{"formula": "a-InZnO (In:Zn = 2:1)", "case": "O atom (bonded to 3 In and 1 Zn at 2.10 to 2.36 Å), pristine structure from quench run 2", "xc": "HSE06 on r2SCAN geometries", "remark": "such values missed their lab check; a learned potential made the glass", "quadrupole coupling C_Q of ¹⁷O [MHz]": 2.40}
{"formula": "Si (silicon)", "case": "sulfur-tin pair (S_Si–Sn_Si), N↑ − N↓ equivalent to 0 μB at q = +2 and 1 μB at q = +1", "xc": "DFT (r2SCAN)", "mass-weighted displacement ΔQ between the charge states (+2/+1) [amu^½ Å]": 0.68, "largest displacement of an atom between the charge states (+2/+1) [Å]": 0.04}
{"formula": "HfF4(100)", "case": "reaction Hf* + 4 F* + HNMe2(g) → Hf vacancy + HfF3(NMe2)(g) + HF(g) at a top Hf atom (originally bonded to 6 F), 1.52 nm² cell", "xc": "r2SCAN+rVV10", "remark": "this method missed its lab check on which materials etch", "overall reaction energy per atom removed [eV]": 4.75}
{"formula": "amorphous In-Ga-Zn oxide (In:Ga:Zn = 1:3:2)", "case": "In atom (bonded to 5 O; 2.68 Å from the defect) at interstitial H (charge +1; as a hydroxyl; nearest metals Ga at 2.3 Å, Zn at 2.7 Å, In at 2.7 Å, Ga at 2.9 Å and In at 2.9 Å)", "xc": "DFT (r2SCAN)", "remark": "such values missed their lab check, which had only other elements; a learned potential made the glass", "quadrupole coupling C_Q of ¹¹⁵In [MHz]": 296, "field-gradient asymmetry η": 0.88}